DFT-PBEsol run on (001)-oriented rock-salt MgO/ZnO superlattice, alternating 3 and 1 cation planes, zero stress (remark: not checked against measurements) finished: energy with respect to 0.75 rock-salt MgO + 0.25 wurtzite ZnO = 48.6 meV per formula unit